Computed values

Formula  Case  Functional  Remark  lg of the substrate-to-substrate uptake rate ratio, Ru(0001) divided by SiOCH, T = 150 °C
bare Ru(0001) versus methylated amorphous SiO2 (a model of SiOCH), with 2.8 Si-CH3 and 1.4 OH per nm²  initial uptake of RuO4 after the inhibitor CF3COOH (100 Pa; a full layer wherever it stays), precursor at 10 Pa  transition-state theory on rev-vdW-DF2//r²SCAN+rVV10 (no better than guessing on published processes)  this method missed its lab check on sticking probabilities; first steps on ideal surfaces, not a film's selectivity; one patch of a glass that a learned potential made; the slab may have a lower form; this approach missed its lab check on selectivity  -26.4